| formula | symmetry | system | method | remark | result |
|---|---|---|---|---|---|
| C3SiV2Zr2 | No. 44 | - | BEEF-vdW | - | density of states within about 0.2 eV of the Fermi level 0.469 states/eV per atom |
| Al3Bi2GaN2 | No. 35 | - | HSE06 hybrid DFT | - | density of states within about 0.2 eV of the Fermi level 0.191 states/eV per atom |
| InNiPdSc | No. 216 | - | r2SCAN meta-GGA | - | density of states within about 0.2 eV of the Fermi level 0.532 states/eV per atom; mean Fermi velocity 5.811 10⁵ m/s; Drude plasma energy (mean over directions) 5.582 eV; resistivity times mean free path, ρλ (mean over directions) 9.675 10⁻¹⁶ Ω m² |
| AlCHfZr | No. 164 | - | r2SCAN meta-GGA | - | density of states within about 0.2 eV of the Fermi level 0.301 states/eV per atom |
| RhCu2In | P4/mmm | -1.2% uniaxial strain along [001] | HSE06 hybrid DFT | - | density of states within about 0.2 eV of the Fermi level 0.190 states/eV per atom; mean Fermi velocity 7.862 10⁵ m/s; energy relative to the unstrained cell 0.830 meV/atom; uniaxial stress, positive in tension -1.444 GPa |
| CoRu2Ta | No. 123 | - | TM | - | density of states within about 0.2 eV of the Fermi level 1.075 states/eV per atom; mean Fermi velocity 3.930 10⁵ m/s |
| C4Hf2NbSi | No. 156 | lattice parameters set to NbTi2SiC4 values | WC | - | density of states within about 0.2 eV of the Fermi level 0.361 states/eV per atom |
| GaNiTi | No. 189 | under biaxial strain of +1% in the (10-10) plane, other dimensions fixed | DFT-LDA | - | density of states within about 0.2 eV of the Fermi level 0.669 states/eV per atom |
| GaLi3 | No. 225 | -2.4% (110) biaxial strain | HSEsol | - | density of states within about 0.2 eV of the Fermi level 0.326 states/eV per atom; mean Fermi velocity 9.672 10⁵ m/s; energy relative to the unstrained cell 3.684 meV/atom; mean in-plane stress, positive in tension -1.866 GPa |
| Al4Co | No. 139 | - | DFT (PBEsol) | - | density of states within about 0.2 eV of the Fermi level 0.431 states/eV per atom; Drude plasma energy (mean over directions) 6.498 eV; Drude plasma energy (in the basal plane) 6.796 eV; Drude plasma energy (along c) 5.858 eV; resistivity times mean free path, ρλ (mean over directions) 9.627 10⁻¹⁶ Ω m²; resistivity times mean free path, ρλ (in the basal plane) 9.213 10⁻¹⁶ Ω m² |
| Ga4N3As | Pmm2 | - | rMS-RPBEl | - | density of states within about 0.2 eV of the Fermi level 0.074 states/eV per atom |
| Sb2SiZr | No. 38 | - | MS-PBEl | doubtful | density of states within about 0.2 eV of the Fermi level 0.115 states/eV per atom |
| GaV | No. 63 | - | vdW-DF3-opt2 | - | density of states within about 0.2 eV of the Fermi level 0.590 states/eV per atom; mean Fermi velocity 2.864 10⁵ m/s |
| AlAu2Ca | No. 166 | - | rev-vdW-DF2 | - | density of states within about 0.2 eV of the Fermi level 0.463 states/eV per atom; mean Fermi velocity 7.861 10⁵ m/s |
| AuIr3 | No. 65 | - | r2SCAN+SOC | - | density of states within about 0.2 eV of the Fermi level 1.322 states/eV per atom; mean Fermi velocity 3.271 10⁵ m/s |
| TiF3 | Pm-3m | - | r2SCAN meta-GGA | - | density of states within about 0.2 eV of the Fermi level 0.571 states/eV per atom; mean Fermi velocity 2.509 10⁵ m/s; spin polarisation near the Fermi level 100 %; largest spin moment on one atom 0.794 μB |